A Be dopant on a B site in BiSc(BO3)2 (R-3) was studied in r²SCAN with HSE06 band edges, where its unpaired electrons (charge +2) equals 1 and its unpaired electrons (charge -1) equals 0.00.
O vacancy in K5AgO2S (P4/mmm) was studied in r²SCAN+rVV10 with HSE06 band edges (remark: further charges may be stable), where its unpaired electrons (charge +1) equals 1 and its unpaired electrons (charge 0) equals 0.00.
A native F interstitial in CaInF5 (C2/c) was studied in r²SCAN with HSE06 band edges, where its unpaired electrons (charge +1) equals 0.00, its unpaired electrons (charge 0) equals 1 and its unpaired electrons (charge -1) equals 0.00.
An As dopant on a Se site in Cu3PSe3S (Cm) (at (0.16, 0, 0.76), Wyckoff 2a) was studied in r²SCAN with HSE06 band edges, where its unpaired electrons (charge 0) equals 1 and its unpaired electrons (charge -1) equals 0.00.
Within r²SCAN+rVV10 with HSE06 band edges, a F dopant on an O site in Ba4O3 (P-43m) is found to have a unpaired electrons (charge +1) of 0.00, a unpaired electrons (charge 0) of 1 and a unpaired electrons (charge -1) of 2.
Co on Cu's site in chalcopyrite CuGaS2 (I-42d) was studied in r²SCAN with HSE06 band edges, where its unpaired electrons (charge +1) equals 3 and its unpaired electrons (charge 0) equals 2.
Antisite Ge on the Cd sublattice in Cd2GeSiP4 (I-4) (at (0, 0, 0), Wyckoff 2a) was studied in r²SCAN with HSE06 band edges, where its unpaired electrons (charge +2) equals 0.00, its unpaired electrons (charge +1) equals 1 and its unpaired electrons (charge 0) equals 0.00.
Within r²SCAN with HSE06 band edges, an Al vacancy in Hf2Pd2AlSb (I-42d) is found to have a unpaired electrons (charge +3) of 0.00, a unpaired electrons (charge +2) of 1, a unpaired electrons (charge 0) of 3 and a unpaired electrons (charge -1) of 2.
Within r²SCAN with HSE06 band edges, a Mg vacancy in Mg2ZnO3 (P-3m1) is found to have a unpaired electrons (charge -1) of 1 and a unpaired electrons (charge -2) of 0.00.
Within r²SCAN+rVV10 with HSE06 band edges, a native Se interstitial in Zn2SnSe4 (I-4) is found to have a unpaired electrons (charge +2) of 0.00, a unpaired electrons (charge +1) of 1 and a unpaired electrons (charge 0) of 0.00.
Within r²SCAN with HSE06 band edges, F on S's site in Mg2SeS (R-3m) is found to have a unpaired electrons (charge +1) of 0.00 and a unpaired electrons (charge 0) of 1.
Within r²SCAN+rVV10 with HSE06 band edges, an O dopant on a S site in rock-salt barium sulfide (Fm-3m) is found to have a unpaired electrons (charge +2) of 0.00, a unpaired electrons (charge +1) of 1 and a unpaired electrons (charge 0) of 0.00.
A Na vacancy in NASICON NaSn2(PO4)3 (R-3c) was studied in r²SCAN with HSE06 band edges, where its unpaired electrons (charge 0) equals 1 and its unpaired electrons (charge -1) equals 0.00.
Within r²SCAN with HSE06 band edges, a native Nb interstitial in cation-ordered rock-salt lithium orthoniobate is found to have a unpaired electrons (charge +5) of 0.00, a unpaired electrons (charge +4) of 1, a unpaired electrons (charge +3) of 0.00, a unpaired electrons (charge +2) of 1, a unpaired electrons (charge 0) of 1 and a unpaired electrons (charge -1) of 0.00.
Within r²SCAN with HSE06 band edges, an O vacancy in corundum-type indium oxide (R-3c) (remark: further charges may be stable) is found to have a unpaired electrons (charge +2) of 0.00, a unpaired electrons (charge +1) of 1 and a unpaired electrons (charge 0) of 0.00.
Within r²SCAN+rVV10 with HSE06 band edges, a Br dopant on a Se site in Ge4Se9 (Pca21) (at (0.15, 0.34, 0.48), Wyckoff 4a) is found to have a unpaired electrons (charge +1) of 0.00, a unpaired electrons (charge 0) of 1 and a unpaired electrons (charge -1) of 0.00.
A S dopant on an O site in beta-lithium phosphate (at (0.21, 0.69, 0.4) on the 4b Wyckoff position) was studied in r²SCAN with HSE06 band edges, where its unpaired electrons (charge +2) equals 2, its unpaired electrons (charge +1) equals 1, its unpaired electrons (charge 0) equals 0.00 and its unpaired electrons (charge -2) equals 0.00.
Within r²SCAN+rVV10 with HSE06 band edges, a Zr dopant on a La site in CaLaAgTe3 (P21/m) is found to have a unpaired electrons (charge +1) of 0.00 and a unpaired electrons (charge 0) of 1.
Interstitial O in Ga3AlO6 (P-1) was studied in r²SCAN with HSE06 band edges (remark: further charges may be stable), where its unpaired electrons (charge +1) equals 1, its unpaired electrons (charge 0) equals 0.00 and its unpaired electrons (charge -2) equals 0.00.
Within r²SCAN+rVV10 with HSE06 band edges, a Sn dopant on a Sb site in chalcostibite-type copper antimony diselenide is found to have a unpaired electrons (charge 0) of 1 and a unpaired electrons (charge -1) of 0.00.
Within r²SCAN with HSE06 band edges, a Cu vacancy in delafossite copper aluminum oxide (R-3m) is found to have a unpaired electrons (charge 0) of 1 and a unpaired electrons (charge -1) of 0.00.
Si on Ga's site in Ba2GaNbO6 (Fm-3m) was studied in r²SCAN with HSE06 band edges (remark: further charges may be stable), where its unpaired electrons (charge +1) equals 0.00 and its unpaired electrons (charge 0) equals 1.
Within r²SCAN with HSE06 band edges, a Co dopant on a Mg site in MgAl2TiO6 (R3) is found to have a unpaired electrons (charge +3) of 2, a unpaired electrons (charge +2) of 1, a unpaired electrons (charge +1) of 0.00, a unpaired electrons (charge 0) of 3 and a unpaired electrons (charge -1) of 2.
A Te vacancy in AgIn2SbTe2 (Cmc21) was studied in r²SCAN+rVV10 with HSE06 band edges, where its unpaired electrons (charge 0) equals 0.00, its unpaired electrons (charge -1) equals 1 and its unpaired electrons (charge -2) equals 0.00.